First-principles data

Q: What does WC give for monoclinic ordered Hf0.5Ti0.5GeSi (C2, #5)?
A: The density of states N(E) averaged over approximately EF ± 0.2 eV is 0.349 states/eV per atom.

Q: What does PET-MAD-S 1.6 (machine-learned potential) give for Cs3TlF4 (R3m)?
A: The bulk modulus B is 22 GPa.

Q: What does PBEsol give for titanite-type CaSi2O5 (C2/c, #15)?
A: The maximum phonon frequency at Γ (simulation cell) is 998.4 cm-1.

Q: What does SOGGA give for rhombohedral Na2ScO6Cl (R-3, #148)?
A: The bulk modulus B is 141 GPa.